La2NiTiS5 (Cmc21, orthorhombic) was studied in r2SCAN, where its total magnetic moment per atom equals 0.00 μB/atom.
Ca3Co(SeO3)4 (I41/a, tetragonal) was studied in r2SCAN+U, where its total magnetic moment per atom equals 0.15 μB/atom.